Computed values

Task: estimate the r2SCAN+U result for LiCoO2 in P-3m1.
Answer: ε∞ 5.29, minimum optical vibrational frequency 162 cm⁻¹, wavenumber of the highest vibrational mode at the Brillouin zone center with TO–LO splitting 716 cm⁻¹ and frequency of Li vibrating in phase with its periodic images 345 cm⁻¹